First-principles data

r2SCAN+rVV10 gives a surface O atom (bonded to In, and to Cl of the adsorbate; 0.8 Å above the adsorbate-free surface's top heavy atom) beside reacted ClF3 (split into ClF2 (on In and O) and F (on In)) on bare bixbyite In2O3(111) (coverage 0.56 per nm²) (remark: other products may be lower) a bond length O-In of 2.27 Å and a bond length O-Cl (to the adsorbate) of 1.54 Å.